DFT results

AsH3 adsorbed on θ-TaN(0001) terminated by a complete layer of NH at the sites of the next N, coverage 1.12 per nm², intact by r2SCAN+rVV10 (remark: an idealized termination) -> closest nonbonded contact between adsorbate As and surface H 2.87 Å, largest As-H bond length change, adsorbed minus free molecule 0.004 Å
AsH2(tBu) adsorbed on α-cristobalite SiO2(101) with 4.9 single silanols per nm², coverage 0.61 per nm², intact by r2SCAN+rVV10 -> closest nonbonded contact between adsorbate As and surface H 2.46 Å